First-principles data

A surface Cu atom (bonded to 9 Cu, and to Cl of the adsorbate; 0.1 Å above the adsorbate-free surface's top heavy atom; one of 3 alike) beside the adsorbed product of the step AlCl3 → AlCl2* + Cl* on clean Cu(111) surface (coverage 1.14 per nm²) was studied in PBEsol ΔSCF on r2SCAN+rVV10 geometries (remark: its lab check passed, but had no case like this; the product may have lower forms), where its core-level Cu 2p3/2 binding energy (from the Fermi level, calibrated to one measured line) equals 932.56 eV and its core-level Cu 2p3/2 binding-energy shift (relative to the substrate's own line) equals -0.25 eV.